{"compound": "RbNaMgCl4", "space_group": "P21/m", "method": "r2SCAN+rVV10", "electron density of states mass [m_e]": 0.43, "effective density of conduction states at 300 K [per cm³]": 7e+18, "distance to the next conduction band [eV]": 1.65, "hole mass [m_e]": 2.1, "hole density of states mass [m_e]": 6.8, "effective density of valence states at 300 K [per cm³]": 4.4e+20}
{"compound": "strontium manganese molybdenum oxide Sr2MnMoO6", "space_group": "C2/c, monoclinic", "method": "r2SCAN+U", "electron density of states mass [m_e]": 2.1, "effective density of conduction states at 300 K [per cm³]": 7.5e+19, "distance to the next conduction band of its spin [eV]": 0.11, "hole mass [m_e]": 0.87, "hole density of states mass [m_e]": 4.2, "effective density of valence states at 300 K [per cm³]": 2.2e+20}
{"compound": "Ga5I4Br", "space_group": "I4, tetragonal", "method": "r2SCAN+rVV10", "electron density of states mass [m_e]": 0.77, "effective density of conduction states at 300 K [per cm³]": 1.7e+19, "distance to the next conduction band [eV]": 0.57, "hole mass [m_e]": 0.27, "hole density of states mass [m_e]": 0.68, "effective density of valence states at 300 K [per cm³]": 1.4e+19}
{"compound": "Li2NiTiO4", "space_group": "P2/m", "method": "r2SCAN+U", "electron density of states mass [m_e]": 5.8, "effective density of conduction states at 300 K [per cm³]": 3.5e+20, "distance to the next conduction band of its spin [eV]": 0.00, "hole mass [m_e]": 2.8, "hole density of states mass [m_e]": 6.8, "effective density of valence states at 300 K [per cm³]": 4.5e+20}
{"compound": "C7H5Br2NS", "space_group": "P21/c, monoclinic", "method": "r2SCAN+rVV10", "electron density of states mass [m_e]": 4.0, "effective density of conduction states at 300 K [per cm³]": 2e+20, "distance to the next conduction band [eV]": 0.00, "hole mass [m_e]": 7.2, "hole density of states mass [m_e]": 9.8, "effective density of valence states at 300 K [per cm³]": 7.7e+20}
{"compound": "Ca2MnV2O8·2H2O", "space_group": "P-1, triclinic", "method": "r2SCAN+U", "electron density of states mass [m_e]": 5.4, "effective density of conduction states at 300 K [per cm³]": 3.2e+20, "distance to the next conduction band of its spin [eV]": 0.01, "distance to the conduction bottom of the other spin [eV]": 0.08, "hole mass [m_e]": 5.1, "hole density of states mass [m_e]": 3.2}
{"compound": "rubidium strontium calcium chloride Rb3Sr2CaCl9", "space_group": "P-3m1, trigonal", "method": "r2SCAN+rVV10", "electron density of states mass [m_e]": 0.45, "effective density of conduction states at 300 K [per cm³]": 7.5e+18, "distance to the next conduction band [eV]": 0.99, "hole mass [m_e]": 2.7, "hole density of states mass [m_e]": 9.5, "effective density of valence states at 300 K [per cm³]": 7.3e+20}
{"compound": "Ag2Cu(NO3)4", "space_group": "P-1", "method": "r2SCAN", "electron density of states mass [m_e]": 12, "effective density of conduction states at 300 K [per cm³]": 1.1e+21, "distance to the next conduction band of its spin [eV]": 0.00, "distance to the conduction bottom of the other spin [eV]": 1.54, "hole mass [m_e]": 4.5, "hole density of states mass [m_e]": 3.8}
{"compound": "SrZnNi2F8", "space_group": "Cmmm", "method": "r2SCAN+U", "electron density of states mass [m_e]": 19, "effective density of conduction states at 300 K [per cm³]": 2.1e+21, "distance to the next conduction band of its spin [eV]": 0.01, "hole mass [m_e]": 10, "hole density of states mass [m_e]": 16, "effective density of valence states at 300 K [per cm³]": 1.7e+21}
{"compound": "CdZnS2", "space_group": "R3m", "method": "r2SCAN", "electron density of states mass [m_e]": 0.18, "effective density of conduction states at 300 K [per cm³]": 1.9e+18, "distance to the next conduction band [eV]": 1.71, "hole mass [m_e]": 0.79, "hole density of states mass [m_e]": 1.8, "effective density of valence states at 300 K [per cm³]": 5.9e+19}
{"compound": "Sr6N3Br2Cl", "space_group": "P-3m1, trigonal", "method": "r2SCAN", "electron density of states mass [m_e]": 1.3, "effective density of conduction states at 300 K [per cm³]": 3.8e+19, "distance to the next conduction band [eV]": 0.10, "hole mass [m_e]": 15, "hole density of states mass [m_e]": 29, "effective density of valence states at 300 K [per cm³]": 3.9e+21}
{"compound": "sodium calcium cobalt chloride Na2CaCoCl6", "space_group": "R3, rhombohedral", "method": "r2SCAN+U", "electron density of states mass [m_e]": 10, "effective density of conduction states at 300 K [per cm³]": 8.3e+20, "distance to the next conduction band of its spin [eV]": 0.57, "distance to the conduction bottom of the other spin [eV]": 2.18, "hole mass [m_e]": 6.1, "hole density of states mass [m_e]": 9.9}
{"compound": "C4H11NO6P2", "space_group": "P-1, triclinic", "method": "r2SCAN+rVV10", "electron density of states mass [m_e]": 0.92, "effective density of conduction states at 300 K [per cm³]": 2.2e+19, "distance to the next conduction band [eV]": 0.69, "hole mass [m_e]": 3.5, "hole density of states mass [m_e]": 3.5, "effective density of valence states at 300 K [per cm³]": 1.6e+20}
{"compound": "CrPuO4(OH)2", "space_group": "P-1", "method": "r2SCAN", "electron density of states mass [m_e]": 4.8, "effective density of conduction states at 300 K [per cm³]": 2.6e+20, "distance to the next conduction band of its spin [eV]": 0.07, "distance to the conduction bottom of the other spin [eV]": 0.53, "hole mass [m_e]": 1.3, "hole density of states mass [m_e]": 0.85}
{"compound": "copper indium fluoride CuInF6", "space_group": "R-3, rhombohedral", "method": "r2SCAN", "electron density of states mass [m_e]": 20, "effective density of conduction states at 300 K [per cm³]": 2.3e+21, "distance to the next conduction band of its spin [eV]": 0.03, "hole mass [m_e]": 27, "hole density of states mass [m_e]": 28, "effective density of valence states at 300 K [per cm³]": 3.8e+21}
{"compound": "RbBe4(BO3)3", "space_group": "Pnma, orthorhombic", "method": "r2SCAN", "electron density of states mass [m_e]": 0.58, "effective density of conduction states at 300 K [per cm³]": 1.1e+19, "distance to the next conduction band [eV]": 0.55, "hole mass [m_e]": 7.6, "hole density of states mass [m_e]": 8.7, "effective density of valence states at 300 K [per cm³]": 6.5e+20}
{"compound": "gold indium selenide AuInSe2", "space_group": "C2, monoclinic", "method": "r2SCAN+rVV10", "electron density of states mass [m_e]": 0.63, "effective density of conduction states at 300 K [per cm³]": 1.3e+19, "distance to the next conduction band [eV]": 0.91, "hole mass [m_e]": 1.5, "hole density of states mass [m_e]": 2.0, "effective density of valence states at 300 K [per cm³]": 7e+19}
{"compound": "Mn(BH4)2", "space_group": "P-4n2", "method": "r2SCAN", "electron density of states mass [m_e]": 2.7, "effective density of conduction states at 300 K [per cm³]": 1.1e+20, "distance to the next conduction band of its spin [eV]": 0.36, "hole mass [m_e]": 8.5, "hole density of states mass [m_e]": 6.4, "effective density of valence states at 300 K [per cm³]": 4.1e+20}
{"compound": "silver zinc fluoride AgZnF6", "space_group": "R-3, rhombohedral", "method": "r2SCAN", "electron density of states mass [m_e]": 6.4, "effective density of conduction states at 300 K [per cm³]": 4.1e+20, "distance to the next conduction band of its spin [eV]": 0.11, "hole mass [m_e]": 3.4, "hole density of states mass [m_e]": 5.6, "effective density of valence states at 300 K [per cm³]": 3.4e+20}
{"compound": "C8H24MnN2Se10Sn4", "space_group": "I-4", "method": "r2SCAN+rVV10", "electron density of states mass [m_e]": 0.55, "effective density of conduction states at 300 K [per cm³]": 1e+19, "distance to the next conduction band of its spin [eV]": 0.22, "hole mass [m_e]": 11, "hole density of states mass [m_e]": 4.5, "effective density of valence states at 300 K [per cm³]": 2.4e+20}
{"compound": "tin oxide SnO2", "space_group": "Pbcn, orthorhombic", "method": "r2SCAN", "electron density of states mass [m_e]": 0.22, "effective density of conduction states at 300 K [per cm³]": 2.6e+18, "distance to the next conduction band [eV]": 1.28, "hole mass [m_e]": 2.9, "hole density of states mass [m_e]": 5.1, "effective density of valence states at 300 K [per cm³]": 2.9e+20}
{"compound": "lithium silver selenide LiAgSe", "space_group": "Pmn21, orthorhombic", "method": "r2SCAN", "electron density of states mass [m_e]": 0.24, "effective density of conduction states at 300 K [per cm³]": 2.9e+18, "distance to the next conduction band [eV]": 1.18, "hole mass [m_e]": 0.36, "hole density of states mass [m_e]": 0.56, "effective density of valence states at 300 K [per cm³]": 1e+19}
{"compound": "Ca2SeF2", "space_group": "I4/mmm, tetragonal", "method": "r2SCAN", "electron density of states mass [m_e]": 1.5, "effective density of conduction states at 300 K [per cm³]": 4.5e+19, "distance to the next conduction band [eV]": 0.63, "hole mass [m_e]": 0.73, "hole density of states mass [m_e]": 5.6, "effective density of valence states at 300 K [per cm³]": 3.3e+20}
{"compound": "lead manganese tungsten oxide Pb2MnWO6", "space_group": "Fm-3m, cubic", "method": "r2SCAN+U", "electron density of states mass [m_e]": 2.7, "effective density of conduction states at 300 K [per cm³]": 1.1e+20, "distance to the next conduction band of its spin [eV]": 0.00, "hole mass [m_e]": 11, "hole density of states mass [m_e]": 18, "effective density of valence states at 300 K [per cm³]": 1.9e+21}
{"compound": "potassium scandium uranium sulfide K3Sc2US6", "space_group": "C2/m, monoclinic", "method": "r2SCAN", "electron density of states mass [m_e]": 1.5, "effective density of conduction states at 300 K [per cm³]": 4.6e+19, "distance to the next conduction band of its spin [eV]": 0.13, "hole mass [m_e]": 16, "hole density of states mass [m_e]": 14, "effective density of valence states at 300 K [per cm³]": 1.3e+21}
{"compound": "potassium niobium oxide KNbO3", "space_group": "P4mm, tetragonal", "method": "r2SCAN", "electron density of states mass [m_e]": 1.0, "effective density of conduction states at 300 K [per cm³]": 2.6e+19, "distance to the next conduction band [eV]": 0.68, "hole mass [m_e]": 1.7, "hole density of states mass [m_e]": 3.7, "effective density of valence states at 300 K [per cm³]": 1.8e+20}
{"compound": "Rb4As3", "space_group": "Cmcm", "method": "r2SCAN+rVV10", "electron density of states mass [m_e]": 3.1, "effective density of conduction states at 300 K [per cm³]": 1.4e+20, "distance to the next conduction band of its spin [eV]": 0.00, "hole mass [m_e]": 2.8, "hole density of states mass [m_e]": 3.0, "effective density of valence states at 300 K [per cm³]": 1.3e+20}
{"compound": "titanium tin selenide TiSnSe3", "space_group": "Pnma, orthorhombic", "method": "r2SCAN+rVV10", "electron density of states mass [m_e]": 2.8, "effective density of conduction states at 300 K [per cm³]": 1.2e+20, "distance to the next conduction band [eV]": 0.00, "hole mass [m_e]": 0.51, "hole density of states mass [m_e]": 0.89, "effective density of valence states at 300 K [per cm³]": 2.1e+19}
{"compound": "Mg(IO3)2", "space_group": "P21, monoclinic", "method": "r2SCAN", "electron density of states mass [m_e]": 2.2, "effective density of conduction states at 300 K [per cm³]": 8.1e+19, "distance to the next conduction band [eV]": 0.23, "hole mass [m_e]": 5.7, "hole density of states mass [m_e]": 7.8, "effective density of valence states at 300 K [per cm³]": 5.5e+20}
{"compound": "WMoTe2Se2", "space_group": "P-3m1, trigonal", "method": "r2SCAN+rVV10", "electron density of states mass [m_e]": 1.5, "effective density of conduction states at 300 K [per cm³]": 4.8e+19, "distance to the next conduction band [eV]": 0.00, "hole mass [m_e]": 1.4, "hole density of states mass [m_e]": 2.3, "effective density of valence states at 300 K [per cm³]": 8.7e+19}
{"compound": "LiVOsSi", "space_group": "F-43m", "method": "r2SCAN", "electron density of states mass [m_e]": 1.1, "effective density of conduction states at 300 K [per cm³]": 2.9e+19, "distance to the next conduction band [eV]": 1.08, "hole mass [m_e]": 0.65, "hole density of states mass [m_e]": 2.7, "effective density of valence states at 300 K [per cm³]": 1.1e+20}
{"compound": "C7H7BrO2", "space_group": "P21, monoclinic", "method": "r2SCAN+rVV10", "electron density of states mass [m_e]": 7.3, "effective density of conduction states at 300 K [per cm³]": 5e+20, "distance to the next conduction band [eV]": 0.00, "hole mass [m_e]": 9.7, "hole density of states mass [m_e]": 9.2, "effective density of valence states at 300 K [per cm³]": 7e+20}